Calculated properties

HSE06 (partly with r2SCAN force constants) + T-matrix and Boltzmann transport gives an Al-for-Zn substitution (Al_Zn) in rhombohedral ZnInGaO4 (space group No. 160) (ordered model, charge +1, no free-carrier scattering, 1e20 defects/cm³) (remark: the same calculation in r2SCAN missed its lab check on dopants that give free carriers; the defect's scattering is probably a little low; the real, disordered material conducts heat much less well) a ⟨τ_ph-def⁻¹⟩ at 0.5 THz of 0.0092 ns⁻¹, a ⟨τ_ph-def⁻¹⟩ at 1 THz of 0.17 ns⁻¹, a ⟨τ_ph-def⁻¹⟩ at 1.5 THz of 1.3 ns⁻¹ and a ⟨τ_ph-def⁻¹⟩ at 2 THz of 3.6 ns⁻¹.
r2SCAN-D4/SMD//B3LYP-D4 gives Si–Si bond scission by OH⁻ in water for the silicon model cluster Si(SiH3)2(OH)–SiH3 (no further explicit waters, etchant at 1 mol/L, associative path) (remark: this method missed its lab check; with so few waters the separated reactants lie too high, so the etchant seems too reactive) a G(product complex) − G(separated reactants) at 25 °C of -122.9 kJ mol⁻¹.
harmonic transition-state theory on rev-vdW-DF2 predicts that the reaction Rh(cod)(Cp)* → Rh(Cp)* + cod* on Rh(111) precovered with 7.6 O per nm² (1.57 nm² cell, cod: 1,5-cyclooctadiene) (remark: this method missed its lab check on clean surfaces' barriers; the layer has a lower arrangement that the search missed; the saddle has no imaginary mode on a rigid slab; the search may have missed a lower arrangement of the layer; DFT didn't follow the whole path; may be too fast, as any rise to the separated fragments isn't counted) has a log10 of the reactive sticking coefficient at 300 °C, neglecting site blocking by the layer of -11.4.
ωB97M-V/SMD//B3LYP-D4 predicts that the aqueous cleavage of the Si-O bond of Si(OH)3-OH by water (helped by ethylenediamine) (3 further explicit waters, etchant at 1 mol/L, associative path) (remark: this method missed its lab check; the change with temperature is unreliable) has a Gibbs free energy barrier at 80 °C (largest rise from the reactants or any preceding minimum) of 62.3 kJ mol⁻¹ and a per-bond log10 TST rate (rate in s⁻¹) for 1 M etchant at T = 80 °C of 3.7.
r2SCAN on PBEsol geometries gives randomly distributed substitutional W on Mo sites in cubic Mo (space group No. 229) (12.0 per 100 lattice sites) an approximate percentage of the projected density of states at E_F on Mo atoms of 89 % and an approximate percentage of the projected density of states at E_F on W atoms of 11 %.
r2SCAN with HSE06 band edges predicts that an Er-for-Zn substitution (Er_Zn) in zinc-blende ZnS (space group No. 216) (with the pure elements as reservoirs) (remark: the guest's 4f shell is frozen; not checked against measurements) has a formation energy (E_F = E_g/2) of -1.81 eV and a q minimizing the formation energy E_f(q) at E_F = E_g/2 above the VBM of 1 e.
DFT (LDA) gives Sc/P co-substituted anatase TiO2 with 1 Sc and 1 P on the Ti sublattice per 16 f.u. (lowest arrangement found, stress-free, space group P1, the ideal anatase cell's axes a ≤ b) (remark: the same calculation in PBEsol on the r2SCAN+rVV10 structure missed its lab check) an electronic dielectric constant along a of 6.61, an ε^∞_bb of 6.15 and a clamped-ion dielectric constant in the c direction of 5.71.
HISS predicts that an O vacancy near the interface of orthorhombic HfO2(100) on amorphous SiO2 (0.3 Å into the orthorhombic HfO2 from interface 2, at a site bonded to 2 Hf + 1 Si) (remark: one site in one model; the same calculation in HSE06 missed its lab check) has a thermodynamic transition level (0/-1) with respect to the valence band maximum of orthorhombic HfO2 of 5.91 eV and a thermodynamic transition level (-1/-2) with respect to the valence band maximum of orthorhombic HfO2 of 6.33 eV.